DFT results

When monoclinic Ru2Al9 in P21/c, No. 14 (at 6 GPa) is calculated with PET-OMat-S (machine-learned potential), the atomic volume is 16 A^3/atom.
When rhombohedral RuMoN2 in R-3m, No. 166 (at 8 GPa) is calculated with WC, the atomic volume is 9 A^3/atom.